Formula	System	Functional	Remark	¹⁷O quadrupole coupling C_Q (eQV_zz/h) [MHz]
low-density amorphous structure of InGaZnO$_{4}$ at 5.24 grams per cubic centimetre	O atom (bonded to 2 In and 1 Zn at 1.89 to 2.09 Å), defect-free, melt-quenched sample 3	r2SCAN with semicore states	such values missed their lab check; a learned potential made the glass; the sign means little, as η is near 1	-3.16